Simulation summary

| compound | symmetry | system | functional | remark | ballistic Landauer conductance per unit width at μ − E_F = -0.2 eV [G₀/nm] | ballistic Landauer conductance per unit width at μ − E_F = -0.1 eV [G₀/nm] | ballistic Landauer conductance per unit width at μ − E_F = +0.1 eV [G₀/nm] | ballistic Landauer conductance per unit width at μ − E_F = +0.2 eV [G₀/nm] |
|---|---|---|---|---|---|---|---|---|
| cubic Ta | Im-3m | unsupported (111) film with a thickness of 2.96 nm, made, 31 atomic layers, 300 K, current along [1-21] | PBEsol + non-self-consistent spin-orbit coupling on rescaled r2SCAN geometries | not checked against measurements; functionals differ widely on its moments | 34.2 | 30.8 | 27.8 | 27.1 |